crystal	case	functional	remark	result
freestanding (100)-oriented monoclinic Hf0.5Zr0.5O2 (P21/c) thin film with a thickness of 4 cation layers	alternating Hf/Zr atomic layers, clean surfaces	r²SCAN+rVV10	not checked against measurements	average bond distance in metal layer 1 counting inward from the surface (mean of top and bottom) 2.078 Å; average bond distance in metal layer 2 counting inward from the surface (mean of top and bottom) 2.130 Å
a free-standing (010) film of 6 cation layers cut from polar orthorhombic (Pca21) ZrO2	polar axis c, with 2 NH3 taken up on each face per 27 Å² cell	r²SCAN+rVV10	not checked against measurements	average bond distance in metal layer 1 counting inward from the surface (mean of top and bottom) 2.166 Å; average bond distance in metal layer 2 counting inward from the surface (mean of top and bottom) 2.149 Å; average bond distance in metal layer 3 counting inward from the surface (mean of top and bottom) 2.150 Å
unsupported 8-cation-layer (011) slab cleaved from ferroelectric o-HfO2 (Pca21)	polar direction c, strained +3% along both in-plane directions, no surface passivation, sides designated by the polarization of the bulk-truncated slab	r²SCAN+rVV10	not checked against measurements; the film left that phase as it relaxed, and what it became depends on the search	average nearest-neighbour bond length in cation plane 1 starting from the polarisation's positive face 2.113 Å; average nearest-neighbour bond length in cation plane 2 starting from the polarisation's positive face 2.129 Å; average nearest-neighbour bond length in cation plane 3 starting from the polarisation's positive face 2.104 Å; average nearest-neighbour bond length in cation plane 4 starting from the polarisation's positive face 2.112 Å; average nearest-neighbour bond length in cation plane 5 starting from the polarisation's positive face 2.112 Å; average nearest-neighbour bond length in cation plane 6 starting from the polarisation's positive face 2.104 Å